Task: estimate the r²SCAN+rVV10 result for the band of the O-H stretch of OH bonded to Hf and Si (one mode per cell) at the reacting site before the step Hf-O-H* + Ti(OMe)4 → Hf-O-Ti(OMe)3* + MeOH (earlier: HfCl4 binds at O-H and loses Cl as HCl, then H2O replaces the grafted group's Cl with OH, releasing HCl (three times)) on α-cristobalite SiO2(101) with 4.9 single silanols per nm² (1.6 nm² cell) (remark: such values missed their lab check in r2SCAN+rVV10).
Answer: harmonic wavenumber 3693 cm-1, anharmonic wavenumber (Morse estimate) 3501 cm-1 and harmonic wavenumber with D in place of H 2688 cm-1